Simulation summary

ordered Ba$_{2}$Zn$_{0.75}$Hg$_{0.25}$As$_{0.5}$P$_{1.5}$ (space group P1); SevenNet-0 (machine-learned potential); volume 32.0 Å³/atom
Ti2NbGe (space group P21/m); HSE06 hybrid DFT; volume 16.2 Å³/atom